Computed values

Calculations on Si substituting for Mo at the coincidence interface of tetragonal MoSi2(110) with bcc Ta(110) (most stable site, one antisite atom per 1.06 nm², matched at 3:7 surface cells, rotated by 24.7°, Ta strained by 1.4% and -3.1%) with DFT (r2SCAN) (remark: an idealized interface, with no sites tried inside the Ta) yield a shortest Si-Si distance from the antisite atom of 2.47 Å, a shortest Si-Ta distance from the antisite atom of 2.66 Å, a shortest Si-Mo distance from the antisite atom of 2.90 Å, a Bader charge of the Si antisite atom of -0.25 e and a Voronoi volume of the Si antisite atom of 14.4 Å³. Calculations on w-Al0.83Sc0.17N:Gd with Gd at 12.5% of cation sites (zero stress, one Al34Sc8Gd6N48 special quasirandom structure (SQS), single-domain) with hybrid DFT (HSE06) (remark: the same calculation in r2SCAN+rVV10 missed its lab check) yield a piezoelectric constant d33 of 15.9 pm/V, a piezoelectric constant d31 of -6.2 pm/V, a piezoelectric constant d15 of -3.3 pm/V and a piezoelectric constant d33,f of a clamped film (along c) of 9.25 pm/V. Calculations on electron ionization of gaseous V(SH)3 with neutral loss of V(SH)2 to leave SH⁺ and 2 free electrons with PBE0-D3(BJ)//ωB97X-D3(BJ) (remark: not checked against measurements) yield a thermochemical threshold energy at 0 K of 13.26 eV. With hybrid DFT (HSE06), we obtain for H_i near the interfaces of HfO2 with a SiO2 interlayer on Si(110) (1.7 Å into the amorphous HfO2 from interface 3, the second interface of SiO2 with HfO2, bonded to 1 O at charge +1, bonded to 2 Hf at charge -1) (remark: one site in one model; this method missed its lab check) an isotropic H-1 hyperfine coupling of the atom with the most spin (charge state 0) of 1408.2 MHz. Calculations on the reaction [CH3S]* + Mo(CO)6 → [CH3S]Mo(CO)5* + CO at a full inhibitor layer of methanethiol (bound by MeSH → CH3S* + ½ H2; 8.1 per nm²) on bare W(110) (1.48 nm² cell) with r2SCAN+rVV10 (remark: not checked against measurements; a product has no bond to the surface, and might desorb) yield a reaction energy (from the separated reactants to the adsorbed products) of 1.21 eV and a reaction energy (from the separated reactants to the separated products) of 1.41 eV. Calculations on Pd5TlSe (No. 123) (geometry optimized at the r²SCAN level) with PBEsol + Boltzmann transport with a constant mean free path (remark: the same calculation in r2SCAN missed its lab check) yield an ordinary weak-field Hall coefficient at 295 K (negative if electron-like) (field along a) of -2.01 ×10⁻¹⁰ m³/C, an ordinary weak-field Hall coefficient at 295 K (negative if electron-like) (field along c) of -4.35 ×10⁻¹⁰ m³/C and an ordinary weak-field Hall coefficient at 295 K (negative if electron-like) (averaged over directions) of -2.79 ×10⁻¹⁰ m³/C. Calculations on [Al(SO4)2(H2O)4]− in water (octahedral, singlet, ligand bound by 2 sulfuryl O; ligand, in any protonation state: sulfate) with ωB97M-V/SMD//B3LYP-D4 with no outer waters yield a Wiberg bond order from Al to the ligand's sulfuryl O of 0.46 and a Wiberg bond order from Al to water of 0.36. With r2SCAN+rVV10, we obtain for the reaction SiH2Cl2(g) → SiHCl2* + H* (dissociative adsorption; SiHCl2 goes to the P atom and H to the Ge atom) at the two atoms of one dimer (bare Ge and bare P) on 2×1 reconstruction of the clean Ge(001) surface (in-plane supercell area 2.56 nm²) a zero-point correction to the activation barrier (from the adsorbed state) of -0.03 eV, a zero-point correction to the transition-state energy (relative to the separated reactants) of -0.02 eV, a zero-point correction to the adsorption energy before reaction of 0.01 eV and a zero-point correction to the reaction energy (from the separated reactants to the product) of 0.01 eV. With HSE06-D3(BJ)//r2SCAN+rVV10, we obtain for the etch step (*Si)2SiCl2 + Cl2(g) → (*Si)SiCl3 + *SiCl (Cl2 breaking the Si-Si back bond; once the site has reacted with 1 HCl) on Si(111), with one H on each top Si atom (1.15 nm² cell) (remark: not checked against measurements; a ligand bridges two atoms, which the equation doesn't show; other bonds change too) a reaction energy (from the separated reactants to the product) of -0.65 eV. With PBEsol on HSE06 geometries, we obtain for an O-site vacancy adjacent to a Zr-site vacancy (V_O–V_Zr) in monoclinic zirconia (No. 14) (charge -1, spin 1/2, on the O site with 3 Zr at a mean 2.09 Å, about C1 symmetry, nucleus: Zr with 7 O at 2.05 to 2.27 Å, 4.63 Å from the atom with the most spin) (remark: this charge is never the stable one) a quadrupole coupling eQVzz/h of ⁹¹Zr of -23.8 MHz and a net spin on the atom (in its Voronoi cell) of 0.003 electrons. Calculations on a surface Ge atom (bonded to 3 Ge, and to Cl of the adsorbate; 0.5 Å below the adsorbate-free surface's top heavy atom) beside reacted SiCl4 (split into Cl3Si (on Ge) and Cl (on Ge)) on bare Ge(100) in the p(2×2) buckled-dimer reconstruction (at a coverage of 0.78/nm²) with HSE06 ΔSCF on r2SCAN+rVV10 geometries (remark: its lab check passed, but had no case like this; a 3p hole stands in for the 3d one; other products may be lower) yield a core-level Ge 3d5/2 binding energy (from the vacuum level of the adsorbate-free surface, calibrated to one measured line) of 34.35 eV and a core-level Ge 3d5/2 binding-energy shift (relative to the substrate's own line) of 0.52 eV. With ωB97M-V//r2SCAN+rVV10, we obtain for the reaction CH3(g) + H* → CH4(g) (abstraction by a radical) at a surface C atom at a step's edge on H-covered 4H-SiC(0001) with bilayer steps (2.62 nm² cell) (remark: r2SCAN+rVV10 missed its lab check on barriers) an activation barrier (from the adsorbed state) of 0.60 eV, a transition-state energy (relative to the separated reactants) of 0.42 eV, a reverse barrier (from the adsorbed products) of 0.79 eV and an overall barrier (largest rise from any state to a later one, desorption included) of 0.60 eV.